| Crystal | Symmetry | Theory | Result |
|---|---|---|---|
| Ta3Nb2W3 | Immm | r2SCAN meta-GGA | absorption of a small sphere in water (400 to 700 nm) 12 μm²/μm³; absorption of a small sphere in water (700 to 1350 nm) 5.0 μm²/μm³ |
| C17H16N2O4S | P-1 | r²SCAN+rVV10 | energy above hull 198 meV/atom; cohesive energy 5.04 eV/atom; density 1.54 g/cm³ |
| Zr3Se4 | P63/m | r²SCAN+rVV10 | bulk modulus 64 GPa |
| Rb3PmSm2S6 | C2/m | r²SCAN+rVV10 shifted to the HSE06 gap | refractive index at 589 nm (perpendicular to the ab plane) 2.18; refractive index at 589 nm (along a) 2.31; refractive index at 589 nm (along b) 2.31 |
| NiY2 | C2/m | r2SCAN meta-GGA | states at the Fermi level 0.85 per eV per atom |
| K2CsBAs2 | C2/c | r²SCAN+rVV10 | hole mass (at 13° from a) 0.67 m_e; hole mass (along b) 1.5 m_e; hole mass (at 13° from the normal to the ab plane) 2.7 m_e |
| C8H15ClFNO4 | P-1 | r²SCAN+rVV10 shifted to the HSE06 gap | refractive index at 589 nm (at 22° from b) 1.55; refractive index at 589 nm (at 11° from c) 1.57; refractive index at 589 nm (at 16° from a) 1.63 |
| Au4AgMg2Ba | R-3m | r2SCAN meta-GGA | quadrupole coupling size (Mg) 7.99 MHz; highest NQR line (Mg) 2.40 MHz; field gradient Vzz (Ag) 1.02 ×10²¹ V/m²; field gradient's asymmetry (Ag) 0.00 |
| C12H6KN4O2S | P21/m | r²SCAN+rVV10 | mean Bader basin volume (K) 20.5 Å³; mean Bader basin volume (C) 9.2 Å³; mean Bader basin volume (O) 18.9 Å³; mean Bader basin volume (N) 16.5 Å³; mean Bader basin volume (H) 6.9 Å³; mean Bader basin volume (S) 4.8 Å³ |
| Cs2TcIBr5 | I4mm | r²SCAN+rVV10 | hole mass (in the ab plane) 1.6 m_e; hole mass (along c) 1.0 m_e |
| Cr2Pd5Pt5 | C2/m | r2SCAN meta-GGA | electrons per atom (filled shells, Cr 3d) 4.8; band centre from the Fermi level (filled shells, Cr 3d) -2.02 eV; electrons per atom (filled shells, Pd 4d) 9.3; band centre from the Fermi level (filled shells, Pd 4d) -2.92 eV; electrons per atom (filled shells, Pt 5d) 9.0; band centre from the Fermi level (filled shells, Pt 5d) -3.33 eV |
| GaIrRh6 | P4/mmm | r2SCAN meta-GGA | states at the Fermi level per eV per atom of its element (Rh 4d) 0.80; states at the Fermi level per eV per atom of its element (Ir 5d) 1.00; states at the Fermi level per eV per atom of its element (Ga 4s) 0.018; states at the Fermi level per eV per atom of its element (Ga 4p) 0.11 |
| Ag4LiNa3F8 | C2/m | HSE06 hybrid DFT | theoretical band gap with spin-orbit coupling 3.16 eV |
| Ca2MnRh4Sb3 | P-4m2 | r2SCAN meta-GGA | quadrupole coupling size (Mn) 15.9 MHz; highest NQR line (Mn) 4.78 MHz |
| SnSr4Te5 | I4/mmm | HSE06 hybrid DFT | theoretical least direct gap 1.22 eV; theoretical band gap with spin-orbit coupling 1.08 eV; theoretical least direct gap with spin-orbit coupling 1.08 eV |
| Ca3BO3P | P63/mmc | HSE06 hybrid DFT | theoretical band gap 3.30 eV |